{"formula": "Ga2Te5", "sg": "Cmc21", "xc": "r2SCAN+SOC", "remark": "The undoped crystal's own electrons and holes change the coefficient by 10 μV/K or more up to 10¹⁹ per cm³ at 900 K, and the second set's often at heavier doping and lower temperature too. Those values hang on the gap, and on giving electrons and holes the same relaxation time. r2SCAN usually makes a gap too narrow. HSE06 gives these bands a gap of 1.12 eV", "undoped carriers of each sign (600 K) [per cm³]": 3e+16, "undoped carriers of each sign (900 K) [per cm³]": 1.1e+18}